First-principles data

In-Ga-Zn oxide (amorphous, 1:2:1 metal atomic ratio), In atom (with a share of the trapped electrons; neighbours O at 2.06, 2.15, 2.33 and 2.64 Å; nearest metal Zn at 2.53 Å; 3.44 Å from the defect) at interstitial H (charge -1; as a hydroxyl; nearest metals Zn at 2.3 Å, Zn at 2.4 Å, Ga at 2.6 Å, Zn at 2.8 Å and Ga at 3.1 Å)
functional: r2SCAN ΔSCF
remark: not checked against measurements; a learned potential made the glass; metals trap two of the electrons, and in HSE06 such forms are almost never as stable as charge +1; without the cell's charged background, about 0.2 eV higher per unit of positive charge
ΔE$_B$(In 3d) with respect to the pristine-film In average: -0.37 eV

amorphous ternary oxide containing indium and gallium in a mole ratio of 1 to 2, In atom (neighbours O at 2.05, 2.11, 2.12, 2.19, 2.20 and 2.38 Å; nearest metal In at 3.07 Å), non-defective cell, melt-quench realization 4
functional: r2SCAN ΔSCF
remark: not checked against measurements; a learned potential made the glass
ΔE$_B$(In 3d) with respect to the pristine-film In average: -0.38 eV

amorphous ternary oxide containing indium and zinc in a mole ratio of 2 to 1, In atom (with a share of the trapped electrons; neighbours O at 2.18, 2.21, 2.24 and 2.31 Å; nearest metal In at 2.81 Å; 2.14 Å from the defect) at an O vacancy holding one H (charge -1; as H on metal; the missing O was bonded to 3 In and 1 Zn; nearest metals In at 1.9 Å, In at 2.1 Å, In at 2.6 Å, Zn at 2.7 Å and In at 2.9 Å)
functional: LAK ΔSCF on r2SCAN geometries
remark: not checked against measurements; a learned potential made the glass; it may ionize in a larger cell; metals trap two of the electrons, and in HSE06 such forms are almost never as stable as charge +1; without the cell's charged background, about 0.2 eV higher per unit of positive charge
ΔE$_B$(In 3d) with respect to the pristine-film In average: -0.26 eV

In-Ga-Zn oxide (amorphous, 4:1:1 metal atomic ratio), In atom (with a share of the trapped electrons; neighbours O at 2.15, 2.20, 2.25 and 2.29 Å; nearest metal In at 2.90 Å; 2.04 Å from the defect) at an O vacancy holding one H (charge -1; as H on metal; the missing O was bonded to 4 In; nearest metals In at 1.6 Å, In at 2.0 Å, In at 2.3 Å, In at 2.7 Å and In at 3.8 Å)
functional: HSE06 ΔSCF on r2SCAN geometries
remark: not checked against measurements; a learned potential made the glass; it may ionize in a larger cell; metals trap two of the electrons, and in HSE06 such forms are almost never as stable as charge +1; without the cell's charged background, about 0.2 eV higher per unit of positive charge
ΔE$_B$(In 3d) with respect to the pristine-film In average: -0.25 eV

amorphous In-Ga oxide (In:Ga = 3:1), In atom (with a share of the trapped electrons; neighbours O at 2.13, 2.20, 2.21, 2.25 and 2.33 Å; nearest metal In at 3.02 Å; 2.36 Å from the defect) at an O vacancy holding one H (charge -1; as H on metal; the missing O was bonded to 4 In; nearest metals In at 1.7 Å, In at 2.3 Å, In at 2.4 Å, In at 2.7 Å and In at 3.2 Å)
functional: LAK ΔSCF on r2SCAN geometries
remark: not checked against measurements; a learned potential made the glass; it may ionize in a larger cell; metals trap two of the electrons, and in HSE06 such forms are almost never as stable as charge +1; without the cell's charged background, about 0.2 eV higher per unit of positive charge
ΔE$_B$(In 3d) with respect to the pristine-film In average: -0.54 eV

amorphous In-Ga-Zn oxide (In:Ga:Zn = 2:3:1), In atom (neighbours O at 2.08, 2.12, 2.15 and 2.30 Å; H at 1.82 Å; nearest metal Ga at 3.18 Å; 1.82 Å from the defect) at an O vacancy holding two H (charge 0; as two H on metals; the missing O was bonded to 2 In and 2 Ga; nearest metals Ga at 2.2 Å, In at 2.3 Å, In at 2.4 Å, Ga at 2.5 Å and In at 3.4 Å)
functional: HSE06 ΔSCF on r2SCAN geometries
remark: not checked against measurements; a learned potential made the glass
ΔE$_B$(In 3d) with respect to the pristine-film In average: -0.15 eV

amorphous ternary oxide containing indium and zinc in a mole ratio of 1 to 2, In atom (neighbours O at 2.05, 2.13, 2.14, 2.17 and 2.26 Å; nearest metal Zn at 3.18 Å; 2.47 Å from the defect) at interstitial H (charge +1; as a hydroxyl; nearest metals In at 2.5 Å, In at 2.5 Å, In at 2.6 Å, In at 2.7 Å and In at 3.5 Å)
functional: HSE06 ΔSCF on r2SCAN geometries
remark: not checked against measurements; a learned potential made the glass; includes a lasting rearrangement of the glass; without the cell's charged background, about 0.2 eV higher per unit of positive charge
ΔE$_B$(In 3d) with respect to the pristine-film In average: 0.23 eV

sphalerite-type CdTe, As-In pair ($\mathrm{As_{Te}}$–$\mathrm{In_{Cd}}$), charge 0, atom: In with 1 As at 2.59 Å and 3 Te at 2.87 Å, part of the defect
functional: PBEsol ΔSCF on r2SCAN geometries
remark: such values missed their lab check, which had only other elements
In 3d XPS chemical shift vs. In on the Cd site (q = +1): -0.52 eV

amorphous In$_2$O$_3$, In atom (neighbours O at 2.10, 2.12, 2.16 and 2.21 Å; H at 1.90 Å; nearest metal In at 3.28 Å; 1.9 Å from the defect) at interstitial H (charge -1; as H on metal; nearest metals In at 1.9 Å, In at 2.0 Å, In at 2.8 Å, In at 3.0 Å and In at 3.3 Å)
functional: HSE06 ΔSCF on r2SCAN geometries
remark: not checked against measurements; a learned potential made the glass; usually not the lowest form at this charge; without the cell's charged background, about 0.2 eV higher per unit of positive charge
ΔE$_B$(In 3d) with respect to the pristine-film In average: -0.33 eV

amorphous In-Zn oxide (In:Zn = 5:1), In atom (neighbours O at 2.14, 2.15, 2.20, 2.33 and 2.41 Å; H at 1.77 Å; nearest metal Zn at 3.06 Å; 1.77 Å from the defect) at interstitial H (charge -1; as H on metal; nearest metals In at 1.8 Å, In at 1.9 Å, In at 3.0 Å, In at 3.5 Å and Zn at 3.6 Å)
functional: r2SCAN ΔSCF
remark: not checked against measurements; a learned potential made the glass; usually not the lowest form at this charge; without the cell's charged background, about 0.2 eV higher per unit of positive charge
ΔE$_B$(In 3d) with respect to the pristine-film In average: 0.16 eV

non-crystalline InGaZnO$_4$ formed by cooling at 270 kelvin per picosecond, In atom (with a share of the trapped electrons; neighbours O at 2.08, 2.10 and 2.23 Å; nearest metal Zn at 2.66 Å; 1.57 Å from the defect) at an O vacancy with one H 3.5 Å away (charge -1; as H on metal; the missing O was bonded to 1 In and 3 Zn; the metals nearest to the vacant site are In at 1.6 Å, In at 1.8 Å, Zn at 2.0 Å, Zn at 3.6 Å and In at 3.9 Å)
functional: HSE06 ΔSCF on r2SCAN geometries
remark: not checked against measurements; a learned potential made the glass; metals trap two of the electrons, and in HSE06 such forms are almost never as stable as charge +1; includes a lasting rearrangement of the glass; without the cell's charged background, about 0.2 eV higher per unit of positive charge
ΔE$_B$(In 3d) with respect to the pristine-film In average: 0.46 eV

amorphous InGa$_3$Zn$_2$O$_8$ capped with amorphous HfO$_2$, In atom (bonded to 4 O at 2.05 to 2.07 Å; 3.0 Å from the defect's centre; 5.4 Å into the amorphous InGa3Zn2O8 from the other interface) at an O vacancy with added 2 H (charge +4; 6.2 Å into the amorphous InGa3Zn2O8 from the interface) in a stack
functional: r2SCAN ΔSCF on HSE06 geometries
remark: atoms' shifts narrowly missed their lab check; one small model of the interface; includes a wider rearrangement of the stack; atoms move off their sites; the passivant doesn't stay bonded at the defect
E$_B$ − ⟨E$_B$⟩ for In 3d (average taken inside the amorphous InGa$_3$Zn$_2$O$_8$ without the defect): 0.99 eV

amorphous ternary oxide containing indium and gallium in a mole ratio of 1 to 1, In atom (neighbours O at 2.08, 2.13, 2.18, 2.26 and 2.30 Å; H at 1.84 Å; nearest metal Ga at 3.09 Å; 1.84 Å from the defect) at an O vacancy holding one H (charge -1; as H on metal; the missing O was bonded to 1 In and 2 Ga; nearest metals Ga at 1.6 Å, Ga at 1.6 Å, In at 2.3 Å, In at 3.4 Å and Ga at 3.6 Å)
functional: HSE06 ΔSCF on r2SCAN geometries
remark: not checked against measurements; a learned potential made the glass; metals trap two of the electrons, and in HSE06 such forms are almost never as stable as charge +1; without the cell's charged background, about 0.2 eV higher per unit of positive charge
ΔE$_B$(In 3d) with respect to the pristine-film In average: -0.28 eV

In-Ga-Zn oxide (amorphous, 3:2:1 metal atomic ratio), In atom (with a share of the trapped electrons; neighbours O at 2.16, 2.20, 2.24, 2.32 and 2.55 Å; nearest metal In at 2.94 Å; 1.67 Å from the defect) at an O vacancy with one H 2.4 Å away (charge -1; as H on metal; the missing O was bonded to 1 In, 1 Ga and 2 Zn; the metals nearest to the vacant site are In at 1.7 Å, In at 1.9 Å, Ga at 2.5 Å, In at 2.5 Å and In at 3.4 Å)
functional: r2SCAN ΔSCF
remark: not checked against measurements; a learned potential made the glass; it may ionize in a larger cell; metals trap two of the electrons, and in HSE06 such forms are almost never as stable as charge +1; without the cell's charged background, about 0.2 eV higher per unit of positive charge
ΔE$_B$(In 3d) with respect to the pristine-film In average: -0.15 eV

amorphous In-Zn oxide (In:Zn = 1:3), metal with a share of the trapped electrons at an O vacancy (charge 0)
functional: r2SCAN ΔSCF
remark: not checked against measurements; a learned potential made the glass; most sites may ionize in a larger cell; some sites include a lasting rearrangement of the glass
ΔE$_B$(In 3d) relative to the In average in the defect-free film (mean of 23 sites where the atom is In): -0.35 eV
min. ΔBE(In 3d) (23 In sites, vs. mean In BE of the defect-free film): -0.82 eV
In 3d binding energy minus its mean over In atoms in the defect-free film, highest of 23 sites where the atom in question is In: 0.09 eV
1σ scatter in ΔE$_B$(In 3d) over 23 sites where the atom is In: 0.23 eV
In 3d XPS binding-energy shift from the element's average in the defect-free film (mean over the 3 sites 3-fold coordinated by O): -0.48 eV
In 3d XPS binding-energy shift from the element's average in the defect-free film (mean over the 15 sites 4-fold coordinated by O): -0.33 eV

In-Ga-Zn oxide (amorphous, 5:1:6 metal atomic ratio), In atom (neighbours O at 1.99, 2.03, 2.07 and 2.16 Å; nearest metal Zn at 3.16 Å; 2.38 Å from the defect) at an O vacancy (charge +2; the missing O was bonded to 3 In and 1 Ga; nearest metals In at 2.4 Å, In at 2.5 Å, Ga at 2.6 Å, In at 2.8 Å and Zn at 3.4 Å)
functional: LAK ΔSCF on r2SCAN geometries
remark: not checked against measurements; a learned potential made the glass; without the cell's charged background, about 0.2 eV higher per unit of positive charge
ΔE$_B$(In 3d) with respect to the pristine-film In average: 0.05 eV